formula & symmetry & system & method & result & experiment \\
\hline
Mg$_2$NbN$_3$ & Cmcm & - & r²SCAN & average volume per atom 12.2 Å^3/atom & - \\
NiCl$_2$ & I2$_1$2$_1$2$_1$ & - & GGA-PBE & formation energy per atom -0.55 eV per atom & NiCl2 (R-3m): formation enthalpy -305.33 kJ/mol, or -1.0549 eV/atom (298.15 K) \\
AgPb4O4Cl & P4/n & - & GGA-PBE & formation energy per atom -0.99 eV per atom & - \\
Fe$_3$Ir$_3$Ga$_2$ & P4/mmm & double counting: fixed, kelvin: 600 & PBEsol+DMFT at 600 K with a fixed double counting & share of the density of states projected onto magnetic ions at the poorer gap edge in dynamical mean-field theory (0 if there is no gap or a wide band sets it) 0.0 %; average long-lived magnetic moment of the Fe atoms from DMFT 2.4 Bohr magnetons & - \\
GdHO & R$\bar{3}$m & - & r²SCAN & largest local moment 6.85 Bohr magnetons; volume magnetization μ$_{0M}$ 0.00 T; energetic preference for ferromagnetism over the lowest-lying alternative ordering -5 meV per magnetic atom & - \\
CsRbPtC$_2$ & P$\bar{3}$m1 & - & r2SCAN+rVV10 & net spin moment 0.00 μB/atom & - \\
Ca3CdSn2 & P4/mmm & - & GGA-PBEsol & average volume per atom 27.0 Å^3/atom & - \\
Ba3Cu2S2F4 & Fmmm & - & r²SCAN & density ρ 4.98 g/cm3; decomposition energy ΔE$_d$ (compound minus competing phases) 9 meV atom⁻¹; atomization energy per atom 4.91 eV per atom & - \\